| crystal | symmetry | functional | result |
|---|---|---|---|
| CaSi2B2O8 | Pnma | r2SCAN meta-GGA | linear strain along a (%) per 1% increase in volume 0.50; relative change in lattice constant b (%) for a volume expansion of 1% 0.23; percent expansion of the c axis for 1% volume expansion 0.28 |
| Ti2GaC MAX phase | - | r2SCAN meta-GGA | linear strain along a (%) per 1% increase in volume 0.31; percent expansion of the c axis for 1% volume expansion 0.37 |
| Chevrel-phase Mo3Te4 | - | r2SCAN meta-GGA | linear strain along a (%) per 1% increase in volume 0.32; percent expansion of the c axis for 1% volume expansion 0.36 |
| ordered Mg0.75Zn0.25O | Cm | r2SCAN meta-GGA | linear strain along a (%) per 1% increase in volume 0.45; relative change in lattice constant b (%) for a volume expansion of 1% 0.24; percent expansion of the c axis for 1% volume expansion 0.25 |
| NiMnF6 | R-3 | r2SCAN+U | linear strain along a (%) per 1% increase in volume 0.50; percent expansion of the c axis for 1% volume expansion 0.00 |
| poitevinite (CuSO4·H2O) | - | r2SCAN meta-GGA | linear strain along a (%) per 1% increase in volume 0.10; relative change in lattice constant b (%) for a volume expansion of 1% 0.37; percent expansion of the c axis for 1% volume expansion 0.42 |
| Mn2SnS4 | Cmmm | r2SCAN meta-GGA | linear strain along a (%) per 1% increase in volume 0.45; relative change in lattice constant b (%) for a volume expansion of 1% 0.32; percent expansion of the c axis for 1% volume expansion 0.24 |
| Nb5Si3 | I4/mcm | r2SCAN meta-GGA | linear strain along a (%) per 1% increase in volume 0.32; percent expansion of the c axis for 1% volume expansion 0.36 |
| KLi6IrO6 | R-3m | r2SCAN meta-GGA | linear strain along a (%) per 1% increase in volume 0.35; percent expansion of the c axis for 1% volume expansion 0.30 |
| Ba4IrO6 | R-3c | r2SCAN meta-GGA | linear strain along a (%) per 1% increase in volume 0.37; percent expansion of the c axis for 1% volume expansion 0.26 |
| stannite-type Cu2HgSnSe4 | - | r2SCAN meta-GGA | linear strain along a (%) per 1% increase in volume 0.33; percent expansion of the c axis for 1% volume expansion 0.34 |
| δ-AuSn | P6_3/mmc | r2SCAN meta-GGA | linear strain along a (%) per 1% increase in volume 0.37; percent expansion of the c axis for 1% volume expansion 0.26 |
| HfSiS | P4/nmm | r2SCAN meta-GGA | linear strain along a (%) per 1% increase in volume 0.30; percent expansion of the c axis for 1% volume expansion 0.40 |
| Cs3Ga2F9 | P6_3/mmc | r2SCAN meta-GGA | linear strain along a (%) per 1% increase in volume 0.25; percent expansion of the c axis for 1% volume expansion 0.50 |
| La2TeI2 | R-3m | r2SCAN+rVV10 | linear strain along a (%) per 1% increase in volume 0.25; percent expansion of the c axis for 1% volume expansion 0.51 |
| NiNb2O6 | P42/mnm | r2SCAN+U | linear strain along a (%) per 1% increase in volume 0.41; percent expansion of the c axis for 1% volume expansion 0.19 |